Computed values

HgCd3S2Se2 (space group P3m1), +2% biaxial strain in the (0001) plane by r²SCAN => lattice constant a 4.348 Å, lattice constant c 13.64 Å, density 5.651 g/cm³, mean distance to the nearest neighbour 2.608 Å, shortest distance from Se to its first shell of neighbours 2.654 Å, longest distance from Se to its first shell of neighbours 2.674 Å